Crystal; Symmetry; System; Theory; Remark; Result
hydroxylated monoclinic ZrO2(-111), with 4.5 bridging OH per nm²; -; reaction O-H* + Mo(C6H6)2 → O-Mo(C6H6)(C6H6·H)*, 1.33 nm² cell; optB88-vdW//r2SCAN+rVV10; "r2SCAN+rVV10 missed its lab check on barriers; a lower path may exist; a structure isn't fully relaxed; from a constrained structure, not a true saddle"; transition-state energy (relative to the separated reactants) 1.72 eV
gaseous MeN=CH2; -; name: N-methylmethanimine; PBE0-D3(BJ)//ωB97X-D3(BJ); -; "vertical ionization energy 9.75 eV; adiabatic ionization energy 8.82 eV"
alpha-quartz SiO2; P3221; interstitial F next to interstitial F, charge -1, spin 1/2, about C1 symmetry, nucleus: Si with 4 O at 1.60 to 1.66 Å, 1.66 Å from the atom with the most spin; r2SCAN on HSE06 geometries; "this charge is never the stable one; HSE06, which gave the structure, may spread the hole too far; the isotropic part lacks core polarization"; "isotropic ²⁹Si hyperfine coupling a 20.5 MHz; axial ²⁹Si hyperfine coupling b (A∥ = a + 2b) -1.03 MHz"
(2×1) phase of Cl-covered Si(001); -; "reaction P(SiH3)3(g) + Cl* → P(SiH3)2* + SiH3Cl(g) (exchange with a surface group; the two bonds swap partners) at a surface Ge atom next to Si, 2.36 nm² slab cell"; ωB97M-V//r2SCAN+rVV10 with a CCSD(T) cluster correction; "not checked against measurements; includes a rearrangement after desorption"; overall barrier (largest rise from any state to a later one, desorption included) 0.89 eV
trigonal Te; P3121, trigonal; Mg_i; r2SCAN+rVV10; -; "Bader charge of the Mg atom (defect charge +2) 1.63 e; Bader charge of the Mg atom (defect charge 0) 1.62 e"
dissociative electron attachment to gas-phase SiH3(CF3) producing SiH3⁻ and CF3; -; -; B2GP-PLYP-D3(BJ)//ωB97X-D3(BJ); not checked against measurements; thermochemical threshold energy at 0 K 2.31 eV
C; Fd-3m, cubic; under (111)[-1-12] shear, all other stress components relaxed; HSE06 on r2SCAN geometries; the same calculation in r2SCAN missed its lab check; ideal shear strength (estimated at r2SCAN's peak strain) 147.8 GPa
Ni-for-Si substitution at the Si-terminated NiSi2(111)/Ta-terminated TaN(0001) (WC-type) CSL interface; -; single antisite per 0.88 nm², domain-matched 7:12 in surface cells, rotated 10.9°, residual strain of -1% and -1% in the TaN; r²SCAN; "not checked against measurements; an idealized interface, with no sites tried inside the TaN; the host has moments that may be an artifact; the conductor would break within itself first"; free-surface segregation energy from a substitutional site in bulk NiSi2 (negative if bound) (antisite atom on the NiSi2 fracture surface) 0.46 eV
Y-doped polar orthorhombic HfO2 (Pca2₁) with Y on 6.25% of cation sites and charge-compensating vacancies on 1.56% of O sites; -; film orientation (001), biaxial strain +1%, alloy model: one Hf30Y2O63 SQS, domain state: single, tensor axes: 1 = long axis, 3 = P direction from the fluorite reference; r²SCAN; not checked against measurements; piezoelectric constant d33,f of a clamped film (along its normal) -4.11 pm/V
Ru2B3; P63/mmc, hexagonal; crystal structure from r2SCAN; HSE06 + Boltzmann transport with a constant relaxation time; "the same calculation in r2SCAN missed its lab check on Hall coefficients for a constant mean free path; a component's sign depends on the scattering that is assumed"; "ordinary weak-field Hall coefficient at 295 K (negative if electron-like) (field along a) 3.40 ×10⁻¹⁰ m³/C; ordinary weak-field Hall coefficient at 295 K (negative if electron-like) (field along c) 0.702 ×10⁻¹⁰ m³/C; ordinary weak-field Hall coefficient at 295 K (negative if electron-like) (averaged over directions) 2.50 ×10⁻¹⁰ m³/C"
pair of neutral In and Os atoms in vacuum; -; lowest-lying state found, measured from the free-atom dissociation limit; scalar-relativistic MP2; "not checked against measurements; lacks spin-orbit coupling, which matters here; less sure, as one determinant describes the pair poorly"; "interaction energy (1.5 Å apart) 32.88 eV; interaction energy (2 Å apart) 1.712 eV"
gas-phase reaction As(NEt2)3 + H2O → As(NEt2)2(OH) + HNEt2; -; -; PBE0-D3(BJ); not checked against measurements; "reaction enthalpy at 298 K -21.6 kJ/mol; reaction entropy at 298 K and 1 bar 43 J/(mol K)"
β-Si3N4(0001) with 6.0 F and 6.0 NH per nm²; -; recoil ejection of SiF from the surface, kick 25° from the outward normal at a random open azimuth to the group SiF as a whole, which has 3 Si-N bonds to the surface and whose Si lies 1.28 Å below the highest atom, 1.50 nm² cell at 0 K, one trajectory after a recoil of 21.89 eV; r2SCAN molecular dynamics; -; largest displacement in the slab (as the SiF comes clear) 2.03 Å
SiH2Cl2 adsorption on fluorinated bixbyite In2O3(111), bridging F coverage 3.4 nm⁻²; -; molecular adsorbate, areal density 0.56 nm⁻²; r2SCAN+rVV10; "not checked against measurements; partly dissociated, with a bond stretched by over 18%; at best metastable, as a reacted form is lower in r2SCAN+rVV10; a bond of the surface opens"; adsorption energy (negative if bound) -1.50 eV
a-InGaZnO (In:Ga:Zn = 4:2:3); -; O atom (of those within 4 Å) whose 1s level changes most at an O vacancy (charge 0); r2SCAN ΔSCF; "not checked against measurements; a learned potential made the glass; some sites may ionize in a larger cell; some sites include a lasting rearrangement of the glass"; "core-level O 1s binding-energy shift (relative to its element's mean in the defect-free film, mean over 19 sites) -0.23 eV; core-level O 1s binding-energy shift (relative to its element's mean in the defect-free film, lowest of 19 sites) -0.91 eV; core-level O 1s binding-energy shift (relative to its element's mean in the defect-free film, highest of 19 sites) 0.36 eV; scatter (1σ) of the core-level O 1s binding-energy shift (over 19 sites) 0.34 eV; core-level O 1s binding-energy shift (relative to its element's mean in the defect-free film, mean over the 3 sites where it's bonded to 3 In and 1 Zn) -0.18 eV; core-level O 1s binding-energy shift (relative to its element's mean in the defect-free film, mean over the 3 sites where it's bonded to 1 In, 1 Ga and 1 Zn) -0.47 eV"
4H-SiC; P63mc; Bi on C's site, on the 2b site with 4 Si neighbours at a mean 1.88 Å; HSE06; "a charge may not be stable; this method missed its lab check"; highest stable charge 2 e
2H-WSe2; -; Si_i, each chemical potential set to the energy per atom of the pure element; rev-vdW-DF2 with HSE06 band edges; "a lower state may be missing; not checked against measurements"; "formation energy with Fermi level in mid gap 3.74 eV; most stable charge with Fermi level in mid gap 2 e"
TiC; Fm-3m, cubic; vacancy-mediated Cu diffusion, occupying the Ti lattice site, associated with a missing Ti atom; r²SCAN; -; "Bader charge of Cu (at the transition state) 0.49 e; magnetic moment of Cu (at the transition state) 0.0 μB; relaxation volume (at the transition state) 6.0 Å³; shortest Cu-C distance (at the transition state) 2.06 Å"
gaseous RuHCl⁺; -; quartet, cation of: chlorohydridoruthenium; ωB97X-D3(BJ); -; "harmonic wavenumber (mode 1 of 3 in ascending order) 494 cm-1; harmonic wavenumber (mode 2 of 3 in ascending order) 596 cm-1; harmonic wavenumber (mode 3 of 3 in ascending order) 2210 cm-1"
a-InGaZnO (In:Ga:Zn = 1:1:2); -; random atom, undefected; r2SCAN ΔSCF; "not checked against measurements; a learned potential made the glass"; "core-level O 1s binding-energy shift (relative to its element's mean in the defect-free film, mean over 48 sites) -0.04 eV; core-level O 1s binding-energy shift (relative to its element's mean in the defect-free film, lowest of 48 sites) -0.95 eV; core-level O 1s binding-energy shift (relative to its element's mean in the defect-free film, highest of 48 sites) 1.47 eV; scatter (1σ) of the core-level O 1s binding-energy shift (over 48 sites) 0.43 eV; core-level O 1s binding-energy shift (relative to its element's mean in the defect-free film, mean over the 4 sites where it's bonded to 2 Ga and 1 Zn) 0.31 eV; core-level O 1s binding-energy shift (relative to its element's mean in the defect-free film, mean over the 4 sites where it's bonded to 1 Ga and 2 Zn) -0.18 eV"
Ca4Ni4Ge3; Cmcm, orthorhombic; crystal structure from r²SCAN, cell edges a, b, c in order of increasing length; r²SCAN; -; mean Fermi velocity 5.13 ×10⁵ m/s
splitting of the Ge-H bond of the SiGe model compound GeH(SiH3)(OH)-H by the F⁻ anion in water; -; associative pathway, 3 additional explicit waters, etchant concentration 1 mol/L; r2SCAN-D4/SMD//B3LYP-D4; "this method missed its lab check; no saddle was found, so a constrained structure stands in for it"; "Gibbs energy of the first transition state relative to the separated reactants (Ge-F forms, 25 °C) 63.5 kJ/mol; Gibbs energy of the second transition state relative to the separated reactants (Ge-H breaks, 25 °C) 136.5 kJ/mol"
pair of neutral Cl and Mn atoms in vacuum; -; lowest-lying state found, unrestricted orbitals; scalar-relativistic r2SCAN; -; "expectation value of S² (0.5 Å apart) 0.00; expectation value of S² (0.6 Å apart) 0.00; expectation value of S² (0.7 Å apart) 2.01; expectation value of S² (0.8 Å apart) 2.01; expectation value of S² (0.9 Å apart) 2.01; expectation value of S² (1 Å apart) 6.00"
atomic N adsorbed on hydroxylated monoclinic HfO2(-111), with 2.3 terminal OH and 2.3 bridging OH per nm²; -; adsorbate loading of 0.76 per nm²; r2SCAN+rVV10; a bond of the surface opens; "net Bader charge on the adsorbate -0.58 e; vacuum level shift on adsorption 0.16 eV; magnitude of the adsorbate's Hirshfeld spin moment 0.54 μB"
third transition state in the aqueous cleavage of the Si-N bond of SiF2-NH in the ring SiF2NH(SiH2NH)2 (a cluster model of silicon nitride) by water; -; "3 further explicit waters, in pure water, associative path; at this point: 2 H transfers"; ωB97M-V/SMD//B3LYP-D4; -; "Si-N Wiberg bond order (bond to the leaving group) 0.65; intrinsic atomic orbital charge on the central Si 1.86 e; intrinsic atomic orbital charge on the leaving N -1.15 e"
H_i defect in amorphous In-Sn-Zn oxide, cation ratio In:Sn:Zn = 3:1:2; -; model 4 (145 atoms/cell); HSE06 (relaxed in HSE06); "a learned potential made the glass; not checked against measurements; the RPA puts such levels lower in energy"; "transition level below conduction band (+1/-1, between each charge's most stable site, counting only the hydride at -1) -1.11 eV; transition level below conduction band (+1/-1, between each charge's most stable site) -0.53 eV"
the gas-phase reaction MoOCl4 + Si(OH)(OSiH3)3 → Mo(OSi(OSiH3)3)(OH)Cl4; -; "second reactant: a molecular model of a lone silanol; surface modeled: silica"; ωB97M-V//ωB97X-D3(BJ) (ωB97X-V for some structures); -; "Eckart tunneling factor at the highest transition state (100 °C) 2.7; Eckart tunneling factor at the highest transition state (200 °C) 1.8; Eckart tunneling factor at the highest transition state (300 °C) 1.5; Eckart tunneling factor at the highest transition state (400 °C) 1.3"
normal O site near the interface of an amorphous SiO2 film on amorphous InGaZnO4; -; 1.5 Å into the amorphous SiO2 from interface 2, total charge +1, reaction: among the atoms of O-H, a step that breaks Ga-O, Zn-O, Zn-O and O-H and forms Ga-O and O-H; r²SCAN; "one path at one site in one model; an end point may not be fully relaxed; not checked against measurements"; reaction energy (final less initial state) 0.12 eV
gas-phase ligand exchange Si(CH3)3(N(CH3)2) + SiH3N(CH3)2 → Si(CH3)2(N(CH3)2)2 + SiH3CH3; -; -; transition-state theory with Eckart tunneling on r2SCAN-D4//ωB97X-D3(BJ); not checked against measurements; "log10 of the rate constant in cm³ molecule⁻¹ s⁻¹ (100 °C, high-pressure limit) -47.8; log10 of the rate constant in cm³ molecule⁻¹ s⁻¹ (200 °C, high-pressure limit) -41.5; log10 of the rate constant in cm³ molecule⁻¹ s⁻¹ (300 °C, high-pressure limit) -37.3; log10 of the rate constant in cm³ molecule⁻¹ s⁻¹ (400 °C, high-pressure limit) -34.4"
amorphous ternary oxide containing indium and gallium in a mole ratio of 1 to 2; -; "Ga atom (bonded to 5 O; to 6 O without the defect; 2.16 Å from the defect) at an O vacancy holding one H (charge -1; as H on metal; the missing O was bonded to 4 Ga; nearest metals Ga at 1.7 Å, Ga at 2.0 Å, Ga at 2.2 Å, Ga at 2.2 Å and Ga at 3.3 Å)"; HSE06 on r2SCAN geometries; "such values missed their lab check; a learned potential made the glass; it may ionize in a larger cell; metals trap two of the electrons, and in HSE06 such forms are almost never as stable as charge +1"; quadrupole coupling C_Q of ⁷¹Ga -19.2 MHz
the reaction cyclo[CH(SiH3)CHCHCHCH]* → cyclo[CH(SiH2)CHCHCHCH]* + H* on Si-terminated MnP-type RhSi(011) (axes b < a < c); -; -; rev-vdW-DF2; "this method missed its lab check; the barrier may be too low, as DFT didn't follow the whole path; it probably has a faster way to split"; energy of the transition state relative to the gas-phase reactant -1.72 eV
aqueous [VF(OH)(H2O)4]⁺ ion; -; geometry: octahedral, multiplicity: 3; ωB97M-V/SMD//B3LYP-D4 with no outer waters; -; "HOMO energy -9.422 eV; LUMO energy (may be a diffuse state) 0.385 eV; continuum solvation energy -353.5 kJ/mol; dipole moment (about the center of mass) 7.44 D"